formula & symmetry & system & theory & d(Al–Al) (most elongated Al–Al bond, shear strain γ = 17.5%) [Å] \\
\hline
Al & Fm-3m & in shear on (001) along [110], other stresses relaxed & r²SCAN & 3.053 \\